First-principles data

- AlF9In2 in No. 150: r2SCAN low-frequency dielectric constant 5.5
- PtP2O7 in P21/c: r2SCAN low-frequency dielectric constant 6.2
- In2MnNiO6 in No. 14: r2SCAN+U and PBEsol+U low-frequency dielectric constant 24.3
- LiO9P3Pb in No. 2: r2SCAN low-frequency dielectric constant 10.6
- kesterite Cu2ZnGeS4 in I-4: r2SCAN low-frequency dielectric constant 10.4
- ClInO3Te in No. 14: r2SCAN and r2SCAN+rVV10 low-frequency dielectric constant 13.3
- HfS3 in Cmcm: r2SCAN and r2SCAN+rVV10 low-frequency dielectric constant 9.7
- O2RbSb in No. 15: r2SCAN low-frequency dielectric constant 9.3
- nickel metavanadate (NiV2O6) in No. 12: r2SCAN+U and HSE06 low-frequency dielectric constant 12.8
- KLaNaO5Ta in No. 129: r2SCAN low-frequency dielectric constant 13.0
- CaF6Zn2 in No. 162: r2SCAN low-frequency dielectric constant 7.1
- gallium selenide (GaSe) in No. 12: r2SCAN and r2SCAN+rVV10 low-frequency dielectric constant 9.4 [experimental value: GaSe (phase not stated): static permittivity 10.6 (in the basal plane)]